{"compound": "ZrMgLu2N4", "space_group": "I4/mmm", "method": "r²SCAN", "donor level depth EC − ED (hydrogenic model) [meV]": 0.7, "orbit radius of a donor electron in the hydrogenic model [Å]": 125.9, "ε_static (point-charge screening)": 82.2}
{"compound": "chalcopyrite lithium gallium telluride", "method": "r²SCAN+rVV10", "donor level depth EC − ED (hydrogenic model) [meV]": 118.5, "orbit radius of a donor electron in the hydrogenic model [Å]": 6.7, "ε_static (point-charge screening)": 9.0}
{"compound": "TaSb3O8", "space_group": "Pc", "method": "r²SCAN", "donor level depth EC − ED (hydrogenic model) [meV]": 10.6, "orbit radius of a donor electron in the hydrogenic model [Å]": 20.6, "ε_static (point-charge screening)": 32.5}
{"compound": "Zn5S3F4", "space_group": "C222_1", "method": "r²SCAN+rVV10", "donor level depth EC − ED (hydrogenic model) [meV]": 47.7, "orbit radius of a donor electron in the hydrogenic model [Å]": 15.5, "ε_static (point-charge screening)": 9.8}